Q: What does GGA-PBEsol give for the (101) face of Pu2Pd2In in P4/mbm (slab thickness = 6.9 Å) (remark: not the ground state)?
A: The electronic density of states near the Fermi level (within about 0.2 eV) is 3.544 states/eV per atom, the spin polarization near EF is 87.02 % and the largest single-site spin moment (m_max) is 5.088 μB.

Q: What does WC give for the (111) face of YGa3 in Pm-3m (slab thickness = 12.2 Å)?
A: The electronic density of states near the Fermi level (within about 0.2 eV) is 0.360 states/eV per atom.

Task: estimate the HISS result for the (110) face of Ge2C in I41/amd (slab thickness = 7.4 Å).
Answer: electronic density of states near the Fermi level (within about 0.2 eV) 0.278 states/eV per atom

Q: What does r2SCAN meta-GGA give for the (001) surface of Au4Si in C2221 (3.9 Å film)?
A: The electronic density of states near the Fermi level (within about 0.2 eV) is 0.274 states/eV per atom.

Q: What does rev-vdW-DF2+SOC give for a thin (001)-oriented layer of VCuAl (thickness ≈ 8 Å, Mn substituted for the outermost Cu)?
A: The electronic density of states near the Fermi level (within about 0.2 eV) is 0.932 states/eV per atom, the largest single-site spin moment (m_max) is 3.610 μB and the maximum absolute site-resolved orbital moment m_orb is 0.020 μB.

Task: estimate the DFT-LDA result for the (100) face of Nb3Ge2 in P4/mbm (slab thickness = 13.6 Å).
Answer: electronic density of states near the Fermi level (within about 0.2 eV) 0.659 states/eV per atom

Task: estimate the r2SCAN meta-GGA result for a thin (100)-oriented layer of Y2RhSi2 (around 13 Å in thickness, indices relative to the ordered structure's axes, outermost Y exchanged for Lu).
Answer: electronic density of states near the Fermi level (within about 0.2 eV) 0.591 states/eV per atom

Q: What does r2SCAN meta-GGA give for the (110) face of ScAgZnAl in F-43m (slab thickness = 4.5 Å)?
A: The electronic density of states near the Fermi level (within about 0.2 eV) is 0.901 states/eV per atom.

Task: estimate the GGA-PBEsol result for the (001) face of IrGe4 in Ccce (slab thickness = 5.7 Å).
Answer: electronic density of states near the Fermi level (within about 0.2 eV) 0.511 states/eV per atom

Task: estimate the HSE12s+SOC result for La2SbO2 in I4/mmm.
Answer: electronic density of states near the Fermi level (within about 0.2 eV) 0.154 states/eV per atom

Task: estimate the r2SCAN meta-GGA result for MnGa2S4 in R3m.
Answer: electronic density of states near the Fermi level (within about 0.2 eV) 0.187 states/eV per atom, spin polarization near EF 21.58 % and largest single-site spin moment (m_max) 4.176 μB

Task: estimate the GGA-PBEsol result for a thin (101)-oriented layer of FePt4Pd (thickness ≈ 11 Å).
Answer: electronic density of states near the Fermi level (within about 0.2 eV) 1.300 states/eV per atom, spin polarization near EF 4.35 % and largest single-site spin moment (m_max) 3.138 μB